First-principles data

F-terminated wurtzite ZnO(10-10) with 11.9 F/nm², ligand transfer F* + CH3COCl → Cl* + CH3COF, which hands Cl to a top Zn atom (originally bonded to 4 F and 1 O), surface area of 1.34 nm² per cell / HSE06-D3(BJ)//r2SCAN+rVV10 (remark: not checked against measurements; the surface is metastable, as it has a lower form) / energy of the most stable bound state found, relative to the separated reactants: -1.41 eV / reaction energy from the most strongly bound state found to the separated products: 0.60 eV
c-BP, Mo_B, electrically neutral, paramagnetic with 1 unpaired e⁻ / HSE06 hybrid DFT (remark: rough, as its electronic state depends on the k-points; the force constants are rough) / stretching force constant between molybdenum and each of its 4 nearest phosphorus atoms: 18.3 eV/Å²
zinc-blende InP (F-43m), Be on In's site next to S on P's site, charge 0, C3v symmetry, local vibrational mode: the 3rd highest of 6, mostly of atoms other than the defect's Be, 2-fold degenerate, in a phonon gap / PBEsol at r2SCAN's lattice (remark: its lab check passed, but had no case like this) / harmonic frequency calculated in the 64-atom host supercell with one k-point: 244 cm⁻¹
MgO (Fm-3m), Li on Mg's site next to Sc on Mg's site, charge +1, spin 1/2, about Cs symmetry, nucleus: Sc with 6 O at 2.06 to 2.13 Å, part of the defect, 3.6 Å from the atom with the most spin / PBEsol on HSE06 geometries (remark: HSE06, which gave the structure, may spread the hole too far) / net unpaired spin inside the atomic Voronoi polyhedron: -0.001 electrons